Simulation summary

DD-RSH-CAM predicts that BaSr2WO6 [C2/m] has a theoretical E_gap of 5.63 eV.
evGW0@r2SCAN predicts that CsMgSb [P4/nmm] has a theoretical E_gap of 1.74 eV.
DFT-r2SCAN predicts that Ta₂As [P6̄2m] has a heat of formation of -0.34 eV/atom.
PET-OMAD-S (machine-learned potential) gives M-YTaO4 [C2/c] (+2% uniaxial strain along [100]) a lowest zone-centre optic mode frequency (negative when imaginary) of 105.8 1/cm.